formula, space group, system, method, result
Rb2NaLiTe2, P-4m2, -, HSE06, volume 35 Å³/atom
HfCr2Al5, C2/m, -, r2SCAN, lattice constant a 5.495 Å; lattice constant b 5.707 Å; lattice constant c 8.142 Å
HfZrTa2Si2, -, "(100) film, about 8 Å thick, with Ti for the outermost Ta", vdW-DF-cx, density of states within about 0.2 eV of the Fermi level 1.023 states/eV per atom
LaTi2Rh2, I4/mmm, "(100) surface, 6.4 Å film", PBEsol, surface energy 1.8 J/m2